First-principles data

DFT-PBEsol predicts that the band of the bend of CH bonded to two C and Ir (mixed with the skeletal bend at CH bonded to two C and Ir; rock of CH2 bonded to two C; the 5th highest in wavenumber of 5 such; one mode per cell) at the reacting site after the step O-H* + Ir(MeCp)(chd) → O-Ir(chd)* + MeCpH (chd = 1,3-cyclohexadiene) on hydroxylated (101) face of α-cristobalite SiO2 with 4.9 OH nm⁻² present as single silanols (1.6 nm² surface cell) (remark: not checked against measurements; the product may have lower forms) has an IR band intensity per simulation cell (electric field along the surface normal) of 0.1 km/mol.